Simulation summary

MoN (Pnma), F trapped at a vacancy of Mo by r2SCAN+rVV10 on rescaled r2SCAN geometries (remark: not checked against measurements) -> log₁₀ c<sub>v</sub> for 50% F trapping at 100 °C (c<sub>v</sub> in vacancies per host atom) -29.3, log₁₀ c<sub>v</sub> for 50% F trapping at 400 °C (c<sub>v</sub> in vacancies per host atom) -16.5, log₁₀ c<sub>v</sub> for 50% F trapping at 800 °C (c<sub>v</sub> in vacancies per host atom) -10.5
tetragonal WSi<sub>2</sub> (I4/mmm), one F atom captured by the Si monovacancy by r2SCAN+rVV10 on rescaled r2SCAN geometries (remark: not checked against measurements) -> log₁₀ c<sub>v</sub> for 50% F trapping at 100 °C (c<sub>v</sub> in vacancies per host atom) -59.4, log₁₀ c<sub>v</sub> for 50% F trapping at 400 °C (c<sub>v</sub> in vacancies per host atom) -33.0, log₁₀ c<sub>v</sub> for 50% F trapping at 800 °C (c<sub>v</sub> in vacancies per host atom) -20.7